When orthorhombic Cu6 Ga5 Zr3 (Immm) is calculated with DFT-r2SCAN, the partial DOS of Zr 4d states at E_F per eV and Zr atom is 0.83, the partial DOS of Cu 3d states at E_F per eV and Cu atom is 0.12, the partial DOS of Ga 4s states at E_F per eV and Ga atom is 0.028 and the partial DOS of Ga 4p states at E_F per eV and Ga atom is 0.29.